Computed values

rhombohedral Cr₃Nb(PO₄)₆ (R3, #146) by r²SCAN+U => fully spin-polarised energy range at the top of the valence band 0.54 eV, onset of opposite-spin states above the bottom of the conduction band 2.30 eV
triclinic NaCuZr₂F₁₁ (P1̄, #2) by r²SCAN+U => fully spin-polarised energy range at the top of the valence band 0.59 eV, onset of opposite-spin states above the bottom of the conduction band 2.55 eV
triclinic MgV₃(SO₄)₆ (P1, #1) by r²SCAN+U => fully spin-polarised energy range at the top of the valence band 1.38 eV, onset of opposite-spin states above the bottom of the conduction band 1.05 eV
monoclinic vanadium dioxide (C2/c, #15) by r²SCAN+U => fully spin-polarised energy range at the top of the valence band 1.65 eV, onset of opposite-spin states above the bottom of the conduction band 0.68 eV
monoclinic KGdP₄O₁₂ (P2₁, #4) by r2SCAN => fully spin-polarised energy range at the top of the valence band 0.01 eV, onset of opposite-spin states above the bottom of the conduction band 1.16 eV
rhombohedral K₄Y₃USe₈ (R3̄m, #166) by r²SCAN+rVV10 => fully spin-polarised energy range at the top of the valence band 2.07 eV, onset of opposite-spin states above the bottom of the conduction band 0.13 eV
monoclinic CuV₅O₁₂ (C2, #5) by r²SCAN+U => fully spin-polarised energy range at the top of the valence band 0.17 eV, onset of opposite-spin states above the bottom of the conduction band 0.48 eV
Cs2VBr5 (I4mm) by r²SCAN+U+rVV10 => fully spin-polarised energy range at the top of the valence band 0.52 eV, onset of opposite-spin states above the bottom of the conduction band 1.22 eV
triclinic V₅W₃O₂₀ (P1̄, #2) by r²SCAN+U => fully spin-polarised energy range at the top of the valence band 1.28 eV, onset of opposite-spin states above the bottom of the conduction band 0.03 eV
Rb3GdSi2O7 (P63/mmc) by r2SCAN => fully spin-polarised energy range at the top of the valence band 0.00 eV, onset of opposite-spin states above the bottom of the conduction band 0.03 eV
tetragonal CuCoCrO₄ (P4₁22, #91) by r²SCAN+U => fully spin-polarised energy range at the top of the valence band 0.72 eV, onset of opposite-spin states above the bottom of the conduction band 1.66 eV
monoclinic Eu₅O₄(SeO₃)₂Cl₃ (C2/m, #12) by r2SCAN => fully spin-polarised energy range at the top of the valence band 0.81 eV, onset of opposite-spin states above the bottom of the conduction band 3.79 eV
orthorhombic Li₅NiF₈ (Cmmm, #65) by r²SCAN+U => fully spin-polarised energy range at the top of the valence band 0.83 eV, onset of opposite-spin states above the bottom of the conduction band 1.49 eV
V(PO4)(OH) (P-1) by r²SCAN+U => fully spin-polarised energy range at the top of the valence band 1.00 eV, onset of opposite-spin states above the bottom of the conduction band 0.82 eV
MgFeTiO4 (P41) by r²SCAN+U => fully spin-polarised energy range at the top of the valence band 0.79 eV, onset of opposite-spin states above the bottom of the conduction band 0.40 eV
MnIn3O6 (R-3) by r²SCAN+U => fully spin-polarised energy range at the top of the valence band 1.89 eV, onset of opposite-spin states above the bottom of the conduction band 0.08 eV